DFT results

crystal; space group; method; unit cell dimension a [Å]; cell parameter along the c axis [Å]
CrAg3S4; I-42m; r2SCAN; 5.645; 10.94